{"compound": "orthorhombic Ce1 O6 Th2", "space_group": "Immm, #71", "method": "r2SCAN", "magnetic moment per atom [Bohr magnetons per atom]": 0.00}